GGA-PBE gives Pt3Ga2Sb2 (C2/m) a density of 11.24 g/cm³, a mean distance to the nearest neighbour of 2.594 Å, a lattice constant a of 12.75 Å, a lattice constant b of 3.973 Å, a lattice constant c of 6.488 Å and a β of the conventional cell of 119.5 °.